α-quartz SiO2, H at an interstitial site next to a B atom occupying a Si lattice site, charge +1, spin 1/2, about C1 symmetry, nucleus: O with 2 Si at 1.60 to 1.64 Å, 2.63 Å from the atom with the most spin by DFT-HSE06 (remark: HSE06, which gave the structure, may spread the hole too far) → site-projected net spin of p character (PAW sphere) 0.035 electrons
monoclinic HfO2 (P2_1/c, no. 14), N atom occupying an O lattice site next to a F atom occupying an O lattice site, charge +1, spin 1/2, on the O site with 3 Hf at a mean 2.08 Å and the O site with 3 Hf at a mean 2.08 Å, about C1 symmetry, nucleus: O with 3 Hf at 2.04 to 2.14 Å, 2.87 Å from the atom with the most spin by DFT-HSE06 (remark: this charge is never the stable one) → site-projected net spin of p character (PAW sphere) 0.023 electrons
monoclinic ZrO2 (P21/c), Fe on Zr's site, charge +2, spin 3, about C1 symmetry, nucleus: O with 1 Fe at 1.80 Å and 2 Zr at 2.18 to 2.21 Å, 1.8 Å from the atom with the most spin by DFT-HSE06 → site-projected net spin of p character (PAW sphere) 0.101 electrons
c-Si, Be at a substitutional site, charge -1, spin 1/2, about C3v symmetry, nucleus: Be with 4 Si at 2.20 to 2.37 Å, part of the defect, 2.37 Å from the atom with the most spin by DFT-HSE06 (remark: probably depends on the cell's size) → site-projected net spin of p character (PAW sphere) 0.045 electrons
beta-Si3N4 (P63/m), interstitial N, charge -2, spin 1/2, about C1 symmetry, nucleus: N with 3 Si at 1.70 to 1.83 Å, 2.3 Å from the atom with the most spin by DFT-HSE06 (remark: this charge is never the stable one) → site-projected net spin of p character (PAW sphere) 0.060 electrons
α-Al2O3 (R-3c), Si on Al's site next to a vacancy of O, charge -2, spin 1/2, about C1 symmetry, nucleus: O with 4 Al at 1.85 to 1.97 Å, 2.96 Å from the atom with the most spin by DFT-HSE06 → site-projected net spin of p character (PAW sphere) 0.014 electrons
wurtzite GaN (P6_3mc, no. 186), Fe at an interstitial site, charge +1, spin 3/2, about C3v symmetry, nucleus: N with 4 Ga at 1.95 to 2.00 Å, 2.47 Å from the atom with the most spin, mean of 3 alike by DFT-HSE06 → site-projected net spin of p character (PAW sphere) 0.016 electrons
HfZrO4 (Pc, no. 7), Ti atom occupying a Hf lattice site, polar orthorhombic phase, Hf and Zr in alternate (001) planes, charge +1, spin 1/2, about C1 symmetry, nucleus: O with 1 Ti at 1.89 Å, 1 Zr at 2.25 Å and 1 Hf at 2.52 Å, 2.29 Å from the atom with the most spin by DFT-HSE06 (remark: a lower, rearranged state exists) → site-projected net spin of p character (PAW sphere) 0.314 electrons
beta-Ga2O3, N at an interstitial site, charge +1, spin 1, about Cs symmetry, nucleus: O with 1 N at 1.22 Å and 1 Ga at 2.01 Å, 1.22 Å from the atom with the most spin by DFT-HSE06 → site-projected net spin of p character (PAW sphere) 0.524 electrons
rutile TiO2 (P4_2/mnm, no. 136), Al atom occupying a Ti lattice site, charge 0, spin 1/2, about C1 symmetry, nucleus: O with 2 Ti at 1.89 to 1.98 Å and 1 Al at 1.94 Å, 2.69 Å from the atom with the most spin by DFT-HSE06 → site-projected net spin of p character (PAW sphere) 0.023 electrons
2H-AlN, C atom occupying an Al lattice site, charge -2, spin 1/2, about Cs symmetry, nucleus: N with 4 Al at 1.83 to 1.89 Å, 2.75 Å from the atom with the most spin by DFT-HSE06 (remark: this charge is never the stable one) → site-projected net spin of p character (PAW sphere) 0.013 electrons
bixbyite In2O3, Li atom occupying an In lattice site, charge -1, spin 1/2, on the In site with 6 O at a mean 2.19 Å, about C1 symmetry, nucleus: O with 4 In at 2.16 to 2.28 Å, 2.64 Å from the atom with the most spin by DFT-HSE06 (remark: this charge is never the stable one) → site-projected net spin of p character (PAW sphere) 0.073 electrons